| Formula | Symmetry | Theory | Remark | Energy relative to the composition-weighted average of ScRu and TiRu in their Pm3̄m forms [meV per atom] |
|---|---|---|---|---|
| Ru₄ScTi₃ | Im3̄m | PBE | doubtful: it includes the strain energy of another functional's geometry | -8.210 |